Formula & Space group & Case & Functional & Remark & Migration volume (positive if pressure raises the barrier) [Å³] & Slope of the migration barrier with tensile biaxial strain in the (001) plane [meV/%] & Slope of the migration barrier with tensile strain under uniaxial stress along [100] [meV/%] \\
\hline
HfO2 & Pca21 & Si migration by the vacancy mechanism, path: the lowest for long-range travel along one line, on Hf's site, paired with a vacancy of Hf, charge -4 & r2SCAN & a rival form or path lies close; not checked against measurements & -7.7 & 215 & 12 \\